Ba5Ca5Sr2 (#12), La incorporated on the Sr sublattice, 1 out of 6; PBEsol; DOS near EF (about ±0.4 eV): 1.425 states/eV per atom
Mo5NbTi2 (#139), neutral Mo-on-Nb antisite, calculated in a cell of 32 atoms; SOGGA11; DOS near EF (about ±0.4 eV): 0.960 states/eV per atom
LaRu2YZn (#44), neutral Ru-on-La antisite, calculated in a cell of 30 atoms; HISS; DOS near EF (about ±0.4 eV): 0.469 states/eV per atom
CuPd3Pt2 (#123), neutral Pt-site vacancy, calculated in a cell of 54 atoms; PBEsol; DOS near EF (about ±0.4 eV): 1.306 states/eV per atom